Simulation summary

Q: What does r2SCAN+U give for monoclinic Na2NiTiO4 (P2/c)?
A: The cell volume per atom is 10 A^3/atom.

Task: estimate the SCAN result for LiCrN2 (I-42d).
Answer: cell volume per atom 11 A^3/atom